{"formula": "HN(CH3)2 on η2-CuAl(001) with mixed Al/Cu termination (cell axes ordered b < c < a)", "xc": "detailed balance with unit sticking on r2SCAN+rVV10//rev-vdW-DF2", "remark": "the same calculation in rev-vdW-DF2 missed its lab check on binding energies", "log10 of the desorption rate constant in s⁻¹ at 200 °C": 1.8, "log10 of the desorption rate constant in s⁻¹ at 300 °C": 4.4, "log10 of the desorption rate constant in s⁻¹ at 400 °C": 6.2}
{"formula": "CH3C(CH3)NH adsorbed on Al-terminated NiAl(100)", "xc": "detailed balance with unit sticking on optB88-vdW//rev-vdW-DF2", "remark": "the same calculation in rev-vdW-DF2 missed its lab check on binding energies", "log10 of the desorption rate constant in s⁻¹ at 200 °C": -8.3, "log10 of the desorption rate constant in s⁻¹ at 300 °C": -3.6, "log10 of the desorption rate constant in s⁻¹ at 400 °C": -0.3}
{"formula": "Al/Ru-terminated RuAl(110) with adsorbed CH3CH2CH2CH3", "xc": "detailed balance with unit sticking on rev-vdW-DF2", "remark": "this method missed its lab check on binding energies", "log10 of the desorption rate constant in s⁻¹ at 200 °C": 9.0, "log10 of the desorption rate constant in s⁻¹ at 300 °C": 10.2, "log10 of the desorption rate constant in s⁻¹ at 400 °C": 10.9}
{"formula": "AlH2(CH3)/D0_23-ZrAl3(110) (Al-terminated)", "xc": "detailed balance with unit sticking on r2SCAN+rVV10//rev-vdW-DF2", "remark": "the same calculation in rev-vdW-DF2 missed its lab check on binding energies", "log10 of the desorption rate constant in s⁻¹ at 200 °C": -7.9, "log10 of the desorption rate constant in s⁻¹ at 300 °C": -3.5, "log10 of the desorption rate constant in s⁻¹ at 400 °C": -0.4}